With LDA, we obtain for AgCuAl (space group P3m1) (strained +2.25% in shear between [1-100] and [11-20]) a mean carrier speed at the Fermi energy of 9.372 10⁵ m/s.
Calculations on HfTiSi2 (space group Cmmm) with LAK (remark: doubtful) yield a mean carrier speed at the Fermi energy of 4.246 10⁵ m/s.
With revTPSS, we obtain for InGaNSb (space group P3m1) (remark: doubtful) a mean carrier speed at the Fermi energy of 4.208 10⁵ m/s.
Calculations on alpha-manganese(II) telluride (space group P6_3/mmc) with LDA yield a mean carrier speed at the Fermi energy of 2.325 10⁵ m/s and a maximum local spin moment of 2.619 μ_B. In experiments on it, the ordered moment is 5 μB (NiAs type, for Mn).
Calculations on YNbCoAu (space group Amm2) (P = 6 GPa) with PBEsol yield a mean carrier speed at the Fermi energy of 3.394 10⁵ m/s.
With r2SCAN, we obtain for L12 YIn3 (remark: doubtful) a mean carrier speed at the Fermi energy of 6.799 10⁵ m/s.
With PW91, we obtain for HfN (space group P63/mmc) (+1% biaxial strain in the (0001) plane, other dimensions held) (remark: doubtful) a mean carrier speed at the Fermi energy of 4.707 10⁵ m/s.
With PBE, we obtain for IrCu2 (space group P-3m1) (-4.5% (0001) biaxial strain) (remark: doubtful) a mean carrier speed at the Fermi energy of 5.445 10⁵ m/s.